First-principles data

Formula  System  Method  Remark  Dissociation energy D_0 [eV]
the gas-phase dissociation MoCl4(NH2)⁺ → MoCl4 + NH2⁺  -  ωB97M-V//ωB97X-D3(BJ)  not checked against measurements  3.95
the gas-phase dissociation AlH3(OH2)⁻ (in loosely held pieces) → AlH2(OH2) + H⁻  -  ωB97M-V//ωB97X-D3(BJ)  not checked against measurements; the ion is at best metastable; a dipole-bound anion wouldn't show in this basis  2.93
gas-phase dissociation Zn(dmae)⁻ (rearranged) → Zn + dmae⁻  dmae: 2-dimethylaminoethoxo  ωB97M-V//ωB97X-D3(BJ)  not checked against measurements  1.14
cleavage of free GaFBr2⁺ into GaBr2 and F with the charge retained on the F fragment  -  ωB97M-V//ωB97X-D3(BJ)  not checked against measurements  11.66